## CaZr(BO3)2 (R-3)
r2SCAN results
in-plane (ab) electron effective mass: 1.9 mₑ
effective electron mass in the c direction: 3.4 mₑ

## LiCuRhF₆ (C2/c)
r2SCAN results
electron mass 16° off the [101̄] direction: 38 mₑ
electron effective mass along the b axis: 41 mₑ

## C₄H₁₁ClSi (Pna2₁)
r2SCAN+rVV10 results
effective electron mass in the c direction: 0.60 mₑ
electron effective mass along the b axis: 6.0 mₑ
effective electron mass in the a direction: 7.0 mₑ

## AuAsSe (Pca2₁)
r2SCAN+rVV10 results
effective electron mass in the c direction: 0.20 mₑ
effective electron mass in the a direction: 0.39 mₑ
electron effective mass along the b axis: 0.63 mₑ

## Cu₃NbTe₃S (R3m)
r2SCAN+rVV10 results
in-plane (ab) electron effective mass: 0.99 mₑ
effective electron mass in the c direction: 1.2 mₑ

## Cd₂CoF₆ (P4₂/mnm)
r2SCAN+U results
in-plane (ab) electron effective mass: 0.49 mₑ
effective electron mass in the c direction: 0.46 mₑ

## Cs₃PmSb₂O₆ (P3̄m1)
r2SCAN results
in-plane (ab) electron effective mass: 1.1 mₑ
effective electron mass in the c direction: 9.9 mₑ

## AlVO4 (Pnc2)
r2SCAN results
effective electron mass in the a direction: 9.2 mₑ
electron effective mass along the b axis: 10 mₑ
effective electron mass in the c direction: 12 mₑ